Computed values

| crystal | space group | case | method | DOS within ~0.2 eV of E_F [states/eV per atom] | E_strain [meV per atom] | mean in-plane normal stress in the tension-positive convention [GPa] |
|---|---|---|---|---|---|---|
| MgLa3Ru | Pm-3m | +1% biaxial strain in the (001) plane | r2SCAN+rVV10 | 0.907 | 1.711 | 0.839 |